According to PBEsol, Ti5C2N3 in I4/mmm (on the lattice of Hf5C2N3) has a DOS near EF (about ±0.2 eV) of 0.468 states/eV per atom.
At the LDA level, CrB-type SrSi in Cmcm (+2.4% biaxial strain in the (100) plane, other dimensions held) shows a DOS near EF (about ±0.2 eV) of 0.393 states/eV per atom.
At the PBEsol level, InIO3 in P6322 (on the lattice of LiIO3) shows a DOS near EF (about ±0.2 eV) of 0.279 states/eV per atom.
At the PBE level, Ga-III in I4/mmm shows a DOS near EF (about ±0.2 eV) of 0.403 states/eV per atom, a mean carrier speed at the Fermi energy of 15.60 10⁵ m/s, a C11 of 56.55 GPa, a C12 of 43.01 GPa, a C13 of 49.54 GPa and a C33 of 48.79 GPa.
At the PW91+SOC level, Sn2PbSi in P3m1 shows a DOS near EF (about ±0.2 eV) of 0.243 states/eV per atom and a mean carrier speed at the Fermi energy of 4.274 10⁵ m/s.
According to WC, ZnAl in Fd-3m (on the lattice of LiAl) has a DOS near EF (about ±0.2 eV) of 0.350 states/eV per atom and a mean carrier speed at the Fermi energy of 13.41 10⁵ m/s.
At the PBE level, L21 MnFe2Al (remark: doubtful) shows a DOS near EF (about ±0.2 eV) of 0.406 states/eV per atom and a spin polarization near the Fermi level of 82.42 %.
At the PBE level, titanium monosilicide (TiSi) in Cmmm (-4.5% biaxial strain in the (001) plane) shows a DOS near EF (about ±0.2 eV) of 0.507 states/eV per atom, an energy relative to the unstrained structure of 38.99 meV per atom and a ⟨σ∥⟩ (tension positive) of -9.913 GPa.
According to optB86b-vdW, Si4GeC3 in P-43m (+1% uniaxial strain along [111], other dimensions held) (remark: doubtful) has a DOS near EF (about ±0.2 eV) of 0.110 states/eV per atom.
At the PBE level, TaMnPb2Si2 in C2/m shows a DOS near EF (about ±0.2 eV) of 0.583 states/eV per atom, a spin polarization near the Fermi level of -26.69 % and a maximum local spin moment of 3.478 Bohr magnetons.
At the rSCAN level, Ge3C in P3m1 (+2.4% biaxial strain in the (10-10) plane) shows a DOS near EF (about ±0.2 eV) of 0.139 states/eV per atom.
At the r2SCAN level, SbAl in I4_1/amd shows a DOS near EF (about ±0.2 eV) of 0.480 states/eV per atom and a mean carrier speed at the Fermi energy of 10.95 10⁵ m/s.
At the optB88-vdW level, B2 TaRu shows a DOS near EF (about ±0.2 eV) of 1.537 states/eV per atom.
According to r2SCAN, V4P2O in P-6m2 has a DOS near EF (about ±0.2 eV) of 1.122 states/eV per atom.
According to PBEsol, BaSrRu2O6 in Amm2 (+1% uniaxial strain along [001]) has a DOS near EF (about ±0.2 eV) of 0.652 states/eV per atom, an energy relative to the unstrained structure of 0.584 meV per atom and a uniaxial stress (tension positive) of 1.641 GPa.
According to PBE, Sr2CoMoO6 in Fm-3m (at 4.5 GPa) has a DOS near EF (about ±0.2 eV) of 0.374 states/eV per atom.
According to PBEsol, FeCo3 in Pmmm (+2% uniaxial strain along [010]) has a DOS near EF (about ±0.2 eV) of 1.004 states/eV per atom, a mean carrier speed at the Fermi energy of 3.070 10⁵ m/s, a spin polarization near the Fermi level of -56.73 %, a maximum local spin moment of 2.442 Bohr magnetons, an energy relative to the unstrained structure of 1.935 meV per atom and a uniaxial stress (tension positive) of 3.117 GPa.
At the LDA (VWN) level, LuY in Pm-3m shows a DOS near EF (about ±0.2 eV) of 2.164 states/eV per atom and a mean carrier speed at the Fermi energy of 2.633 10⁵ m/s.
At the PBE level, NaCl-type zinc sulphide (remark: doubtful) shows a DOS near EF (about ±0.2 eV) of 0.112 states/eV per atom.
At the AM05 level, PbCuHfO4 in I4mm (on the lattice of BaCuHfO4) shows a DOS near EF (about ±0.2 eV) of 0.122 states/eV per atom.
At the PBE level, SmLa in R-3m (+0.75% uniaxial strain along [1-100]) shows a DOS near EF (about ±0.2 eV) of 4.427 states/eV per atom, a spin polarization near the Fermi level of 64.86 %, a maximum local spin moment of 5.633 Bohr magnetons, an energy relative to the unstrained structure of 0.087 meV per atom and a uniaxial stress (tension positive) of 0.258 GPa.
According to PW91, HfTi3Si4 in Pmmm (+6.75% shear strain between [001] and [100]) has a DOS near EF (about ±0.2 eV) of 0.553 states/eV per atom.
According to r2SCAN, Zr4WSi5 in R-3m (at 2 GPa) (remark: doubtful) has a DOS near EF (about ±0.2 eV) of 0.275 states/eV per atom.
At the LDA level, NbTa3Si4 in Pmmm shows a DOS near EF (about ±0.2 eV) of 0.417 states/eV per atom.
According to LDA, HfTiAg in I4mm (-0.5% biaxial strain in the (100) plane) has a DOS near EF (about ±0.2 eV) of 0.513 states/eV per atom and a mean carrier speed at the Fermi energy of 4.019 10⁵ m/s.
At the LDA level, Li2NbOsO6 in R3 (-1.2% biaxial strain in the (0001) plane) shows a DOS near EF (about ±0.2 eV) of 0.595 states/eV per atom, an energy relative to the unstrained structure of 2.285 meV per atom and a ⟨σ∥⟩ (tension positive) of -2.699 GPa.
At the PBE level, zinc(II) oxide (ZnO) in P4_2/mmc (remark: doubtful) shows a DOS near EF (about ±0.2 eV) of 0.043 states/eV per atom.
According to LAK, Hf2AlTiC4 in Pmmm (+1% uniaxial strain along [100]) has a DOS near EF (about ±0.2 eV) of 0.322 states/eV per atom.
At the PBE level, D03 Fe3Ga in Fm-3m shows a DOS near EF (about ±0.2 eV) of 0.942 states/eV per atom, a mean carrier speed at the Fermi energy of 2.521 10⁵ m/s, a spin polarization near the Fermi level of -45.26 %, a C11 of 154.2 GPa, a C12 of 156.2 GPa and a C44 of 127.9 GPa.
At the PBE+D2 level, 1T-niobium ditelluride in P-3m1 shows a DOS near EF (about ±0.2 eV) of 0.681 states/eV per atom and a mean carrier speed at the Fermi energy of 4.325 10⁵ m/s.
According to RPBE, Ga4PbSi in R3m has a DOS near EF (about ±0.2 eV) of 0.421 states/eV per atom.
At the PBE+D3(BJ) level, As2Te in P4/nmm shows a DOS near EF (about ±0.2 eV) of 0.299 states/eV per atom.